Formula  Space group  Case  Functional  Result
Sn2BeMgP4  I-4  (112) slab, outermost layer P (out of 3 P), subsurface P, from the bulk band edges  r²SCAN  valence band maximum below the vacuum level 5.50 eV
TiCa2O4  I4/mmm  (103) slab, outermost layer a half-occupied layer of O, subsurface Ca, from the bulk band edges  r²SCAN  valence band maximum below the vacuum level 6.43 eV
HfCu4Te4  I-42m  (112) slab, outermost layer Cu, subsurface 2 Cu, Cu and 3 Te, from the bulk band edges  HSE06  CBM depth below vacuum 3.45 eV
Sc2GeO5  C2/c  (001) slab, outermost layer a half-occupied layer of Sc, subsurface O, O, 2 O, Sc, GeO, GeO, Sc, 2 O, O, O and 2 Sc  r²SCAN  vertical relaxation of surface scandium (negative towards the centre of the slab) -0.43 Å
V9O17  P-1  -  r²SCAN  net magnetization 0.42 μB/atom
Co3W  Pmmn  (010) slab, outermost layer a half-occupied layer of Co, subsurface WCo  r²SCAN  γ_surf 2.96 J/m2
CuYbSi  P6_3/mmc  (0001) slab, outermost layer Yb, subsurface CuSi  r²SCAN  vacuum work function 2.99 eV
MgGa2S4  C2/c  (110) surface, ending in S (out of GaS) over Ga (out of GaS), S (out of GaS), Ga (out of GaS) and S  r²SCAN  vertical relaxation of surface sulfur (negative towards the centre of the slab) -0.08 Å